{"compound": "diamond cubic Si", "system": "Te–Pt complex (Te_Si–Pt_Si), charge state +1, total spin 1/2, point group approx. Cs", "method": "hybrid DFT (HSE06)", "net unpaired spin on all platinum atoms combined [electrons]": 0.23, "net unpaired spin on all silicon atoms combined [electrons]": 0.76, "net unpaired spin on all tellurium atoms combined [electrons]": 0.01}